At the r2SCAN level, a gallium dangling bond back-bonded to three nitrogen atoms near the interface of SiO<sub>2</sub> on polar GaN faces (0.7 Å into the GaN from interface 1, the Ga face, (0001), of GaN against SiO2, total charge 0, reaction: among the atoms of Ga-H + HF, a step that breaks Ga-H and F-H and forms Ga-F, Ga-H and H-H) (remark: one path at one site in one model; an end point may not be fully relaxed; the path dips below its end; not checked against measurements) shows an energy of the final state relative to the neutral passivated site alone and HF in the gas of -0.69 eV.